Computed values

Crystal	Symmetry	Theory	Result
Ca3Pd5Ga2	P4/mbm	r²SCAN	resistivity times mean free path along worst axis 34.9 ×10⁻¹⁶ Ω m²
CeCm4N5	R-3m	r²SCAN	resistivity times mean free path along worst axis 203 ×10⁻¹⁶ Ω m²; spin polarisation of current 59 %